First-principles data

According to transition-state theory on optB88-vdW//r²SCAN+rVV10, the reaction O-H* + HfCp2Cl2 → O-Hf(C5H5)Cl2* + CpH (HfCp2Cl2 = dichlorobis(cyclopentadienyl)hafnium) on amorphous SiO2 surface bearing 4.1 OH groups per nm² (1.45 nm² slab cell, gas phase at 10 Pa) (remark: r2SCAN+rVV10 missed its lab check on sticking probabilities; a higher saddle may lie on the way; one patch of a glass that a learned potential made; the adsorbed and transition states count from slightly different forms of the surface; the slab has a lower form; with estimated vibrations) has a log10 of the rate constant of the reaction from the adsorbed state in s⁻¹ (250 °C) of -1.6.